- LaRuGe3 (No. 107), neutral germanium-site vacancy (VGe) (6-fold site), 25-site supercell: r2SCAN+D3(BJ)+SOC density of states within about 0.4 eV of the Fermi level 0.456 states/eV per atom
- CdHg2S3 (No. 44): PET-OMat-S (machine-learned potential) energy of formation -0.3 eV per atom